At the r2SCAN shifted to the HSE06 gap level, TlCaF5 [C2/c] shows an index of refraction along c at a wavelength of 589 nm of 1.50, a refractive index along the b axis at 589 nm of 1.50 and an index of refraction for 589 nm light polarized perpendicular to the bc-plane of 1.54.
At the r2SCAN shifted to the HSE06 gap level, Li3Sc3TiSe8 [R-3m] shows a n(E ⊥ c) at 589 nm of 3.31 and an index of refraction along c at a wavelength of 589 nm of 2.90.
According to r2SCAN+rVV10 shifted to the HSE06 gap, C₂₂H₂₆Br₂CuN₂O₄ [No. 2] has an index of refraction at 589 nm for light polarized 43° from the c-axis of 1.54, an index of refraction at 589 nm along a principal axis tilted 9° from b of 1.87 and a refractive index for 589 nm light polarised at an angle of 43° to the a-axis of 2.00.
At the r2SCAN shifted to the HSE06 gap level, Y₂Si₉B₃₆C [No. 8] shows a refractive index for 589 nm light polarised at an angle of 32° to the a-axis of 3.29, a refractive index along the b axis at 589 nm of 3.35 and an index of refraction at 589 nm for light polarized 47° from the c-axis of 3.40.
At the r2SCAN+rVV10 shifted to the HSE06 gap level, CsRbGeO2Se [C2/m] shows a refractive index along the b axis at 589 nm of 1.76, an index of refraction at 589 nm almost perpendicular to the ab-plane of 1.82 and a refractive index for 589 nm light polarised at an angle of 7° to the a-axis of 1.97.
At the r2SCAN shifted to the HSE06 gap level, NaEuTiNbO6F [Imma] shows a n_a(589 nm) of 2.31, a refractive index along the b axis at 589 nm of 2.19 and an index of refraction along c at a wavelength of 589 nm of 2.21.
At the r2SCAN+rVV10 shifted to the HSE06 gap level, C₄H₁₀BClN₂O [No. 2] shows an index of refraction at 589 nm along a principal axis tilted 22° from b of 1.55, an index of refraction at 589 nm for light polarized 22° from the c-axis of 1.57 and a refractive index for 589 nm light polarised at an angle of 20° to the a-axis of 1.71.
According to r2SCAN+rVV10 shifted to the HSE06 gap, C₄H₇NO₆ [No. 14] has an index of refraction at 589 nm for light polarized 5° from the c-axis of 1.46, a refractive index along the b axis at 589 nm of 1.63 and a refractive index at 589 nm nearly normal to the bc plane of 1.70.